Simulation summary

1. SiMe3Cl adsorbed on bare Si(111), with adatoms and rest atoms (2×2), not dissociated, surface concentration 0.65E14 cm-2: HSE06-D3//r2SCAN+rVV10 (remark: the same calculation in r2SCAN+rVV10 missed its lab check; at best metastable, as a reacted form is lower in r2SCAN+rVV10) binding energy to the surface (negative if bound) -0.60 eV
2. surface reaction CHCHNH_ads → CHCHN_ads + H_ads on NiSi(010) terminated by both Ni and Si atoms (axis convention b < a < c): harmonic transition-state theory on r2SCAN+rVV10//rev-vdW-DF2 (remark: the same calculation in rev-vdW-DF2 missed its lab check on barriers) log10 k_f(200 °C) in s⁻¹ 1.6, log10 k_f(300 °C) in s⁻¹ 3.6, log10 k_f(400 °C) in s⁻¹ 5.0, log10(k_rev/s⁻¹) at 300 °C, per site at unit coverages 4.4
3. HF attack on a Si(OH)3-OSi(OH)3 cluster representing SiO2 with Si–O bond rupture in aqueous medium, 2 additional explicit water molecules, 1 M etchant, associative mechanism: ωB97M-V/SMD//B3LYP-D4 (remark: this method missed its lab check) contribution of the gas-phase electronic energy to Δ‡G at T = 25 °C -46.5 kJ mol⁻¹, continuum solvation contribution to the Gibbs energy of activation at 25 °C 35.9 kJ mol⁻¹, ZPE contribution to ΔG‡ at 25 °C 11.6 kJ mol⁻¹, thermal enthalpy contribution to the Gibbs free energy of activation at 25 °C -5.1 kJ mol⁻¹, ΔG‡ − ΔH‡ at 25 °C (entropic term, −TΔS‡) 61.2 kJ mol⁻¹
4. amorphous SiBCN with 8% H (modelled as Si28B24N54C8H10), reaction Si-C + CH3OH → Si-OCH3 + H-C of one molecule with one Si-C bond, lowest found in a search over such bonds: r2SCAN on r2SCAN+rVV10 geometries (remark: the same calculation in r2SCAN+rVV10 missed its lab check on reaction energies; the glass is a bond-switching model; this glass's gap and easiest reactions may be those of defects; the attacked bond doesn't fully break) energy of reaction from the separated gas molecule and glass, negative when energetically favored -2.64 eV